Simulation summary

compound; space group; method; total (electronic + ionic) dielectric constant
NaCuO; I4/mmm; r2SCAN meta-GGA; 6.4